Calculations on the (100) face of orthorhombic rubidium iodate (RbIO<sub>3</sub>) (space group Pmn2<sub>1</sub>, no. 31) (film thickness 12.6 Å) with HISS+SOC (remark: doubtful: it includes the strain energy of another functional's geometry) yield a surface energy per unit area of 0.2 J/m2.
Calculations on the orthorhombic NbRhNi (010) surface (space group Amm2, no. 38) (film thickness 5.4 Å) with mBEEF (remark: doubtful: it includes the strain energy of another functional's geometry) yield a surface energy per unit area of 2.6 J/m2.
Calculations on the rhombohedral Ag<sub>2</sub>CuAl<sub>2</sub> (10-11) surface (space group R-3m, no. 166) (film thickness 7.4 Å) with LDA (remark: doubtful: it includes the strain energy of another functional's geometry) yield a surface energy per unit area of 1.3 J/m2.
Calculations on the rhombohedral Pt<sub>3</sub>Te<sub>2</sub> (10-11) surface (space group R32, no. 155) (film thickness 14.1 Å) with r2SCAN+SOC (remark: doubtful: it includes the strain energy of another functional's geometry) yield a surface energy per unit area of 0.6 J/m2.